First-principles data

LiAc$_{2}$NbO$_{6}$ [P2$_{1}$/c] by DFT-HSE06 -> calculated direct gap E$_{g}$^dir 5.12 eV
Li$_{6}$TiW(O$_{2}$)$_{8}$ [C2/m] by DFT-r2SCAN -> E$_{form}$ -1.3 eV atom⁻¹
hafnium oxysulfide [P4/nmm], interstitial hydrogen atom by the study of a defect (r2SCAN+rVV10, against HSE06's band edges) -> defect formation energy (DFE) with E$_{F}$ at the center of the band gap, under defect-favoring growth conditions 2.11 eV
CeNiGe$_{3}$ [I4mm] by DFT (LDA) -> shear modulus μ 44 GPa, modulus of elasticity in tension 116 GPa
Ba$_{3}$VO$_{5}$ [I4/mcm] by r2SCAN+U -> compression modulus 77 GPa
Ag$_{23}$PbHgO$_{4}$(PO$_{4}$)$_{7}$ [P1] by r2SCANh -> E$_{form}$ -1.1 eV atom⁻¹
AlGeO$_{2}$(AsO$_{4}$) [P1] by r2SCAN+rVV10 -> mean atomic volume 13 Å3/atom
NiMo$_{2}$O$_{7}$(001) slab [P$\bar{1}$] by r2SCAN+U+rVV10 -> ionization potential (semilocal DFT) 8.51 eV, electron affinity (semilocal DFT) 5.84 eV